Calculated properties

- tetragonal silicon disulfide, substitutional Ir impurity at the Si site, on 1 of 8 sublattice sites: TPSS cell spin magnetic moment 1 μB, largest local spin magnetic moment μ_spin 0.451 μB
- hexagonal GST-147 [P-3m1], substitutional Re impurity at the Sb site (site 1 of 2), on 1 of 12 sublattice sites: GGA-PBEsol (remark: doubtful) cell spin magnetic moment 0.434 μB, largest local spin magnetic moment μ_spin 0.205 μB
- monoclinic calcium orthovanadate [C2/m], substitutional K impurity at the Ca site (site 1 of 2), K doping level: 8.33%: GGA-PBEsol (remark: doubtful) cell spin magnetic moment 0.225 μB, largest local spin magnetic moment μ_spin 0.022 μB
- 1T-PtS2 [P-3m1], Bi substituting for S, 1 in 18: rVV10 (remark: doubtful) cell spin magnetic moment 0.403 μB, largest local spin magnetic moment μ_spin 0.053 μB
- monoclinic ordered Ga0.5Al0.5Cl2 [P2_1/c], substitutional O impurity at the Cl site (site 2 of 4), on 1 of 16 sublattice sites: r2SCAN+rVV10 cell spin magnetic moment 1 μB
- hexagonal cadmium telluride, substitutional Fe impurity at the Cd site, on 1 of 18 sublattice sites: GGA-PBEsol cell spin magnetic moment 4 μB, largest local spin magnetic moment μ_spin 3.183 μB
- monoclinic barium thiosilicate [P2_1/m], neutral Ba vacancy (8-fold site), supercell size: 28 atoms: TASK (remark: doubtful: the moment doesn't fit the electron count, so bands are partly filled on this k-mesh) cell spin magnetic moment 1.339 μB, largest local spin magnetic moment μ_spin 0.200 μB
- cubic BaFeO3 [Pm-3m], substitutional Cs impurity at the Ba site, on 1 of 8 sublattice sites: BEEF-vdW cell spin magnetic moment 28.82 μB, largest local spin magnetic moment μ_spin 2.914 μB
- RaCa2Sb2 [P-3m1], Te substituting for Sb, 1 in 12: TASK (remark: doubtful) cell spin magnetic moment 0.336 μB, largest local spin magnetic moment μ_spin 0.008 μB
- monoclinic InGaAl4As6 [Pm], neutral Ga on the As site (site 5 of 6), supercell size: 24 atoms: AK13 (remark: doubtful) cell spin magnetic moment 2 μB
- monoclinic In2Ga4PAs5 [Cm], neutral As vacancy (site 3 of 5), supercell size: 36 atoms: r2SCAN+D3(BJ)-ATM (remark: doubtful) cell spin magnetic moment 0.333 μB, largest local spin magnetic moment μ_spin 0.041 μB
- hexagonal RaPdO3 [P6_3mc], substitutional Co impurity at the Pd site, on 1 of 6 sublattice sites: r²SCAN (remark: doubtful) cell spin magnetic moment 5 μB, largest local spin magnetic moment μ_spin 3.138 μB
- monoclinic Fe4Pt3Ni [C2/m]: r²SCAN cell spin magnetic moment 56.98 μB, largest local spin magnetic moment μ_spin 3.251 μB
- AlN [F-43m], Mn substituting for Al, 1 in 27: SCAN0 cell spin magnetic moment 4 μB, largest local spin magnetic moment μ_spin 3.792 μB
- NiTa2O6 [P42/mnm], Mo substituting for Ni, 1 in 4: r2SCAN+rVV10 cell spin magnetic moment 8 μB, largest local spin magnetic moment μ_spin 1.829 μB
- zincblende zinc sulfide, substitutional Rh impurity at the Zn site, Rh doping level: 12.5%: GGA-PBEsol (remark: doubtful) cell spin magnetic moment 0.469 μB, largest local spin magnetic moment μ_spin 0.242 μB